Ba2LuWO6 (Fm-3m), Y substituting for Lu, 1 in 4 | PBEsol | D(E) averaged from about 0.4 eV below to about 0.4 eV above E_F: 0.285 states/eV per atom
NbSi4C5 (I-4m2) | r2SCAN+SOC | D(E) averaged from about 0.4 eV below to about 0.4 eV above E_F: 0.289 states/eV per atom
NbRhCu₄ (F4̄3m), Hf incorporated on the Nb sublattice (Hf_Nb), 1-in-4 replacement | PBEsol | D(E) averaged from about 0.4 eV below to about 0.4 eV above E_F: 0.450 states/eV per atom
Al₃BN₂P₂ (P3m1), neutral N vacancy (V_N) (next to 1 B), 32-atom supercell | PBEsol | D(E) averaged from about 0.4 eV below to about 0.4 eV above E_F: 0.152 states/eV per atom